hybrid DFT (HSE06) predicts that TiRu₅Si₄ [P4/mmm] has a bulk modulus of 280 GPa.
DFT (PBEsol) predicts that CsAlTe₂ [C2/c] has a bulk modulus of 12 GPa.
PET-OMAD-S (machine-learned potential) predicts that GeSi3 [P-3m1] has a bulk modulus of 83 GPa.
DFT (PBEsol) gives Ti₆Al₂C [P4/mmm] a bulk modulus of 139 GPa.
SevenNet-0 (machine-learned potential) predicts that Cu₂Al₂SO₃ [Cm] has a bulk modulus of 115 GPa.
PET-OMat-S (machine-learned potential) predicts that MgNa2SnS4 [I-4] has a bulk modulus of 29 GPa.
PET-OMat-S (machine-learned potential) predicts that Ni₂CuAl [P4/mmm] has a bulk modulus of 170 GPa.
DFT (PBEsol) predicts that Nb₂Au₃ [Immm] has a bulk modulus of 200 GPa.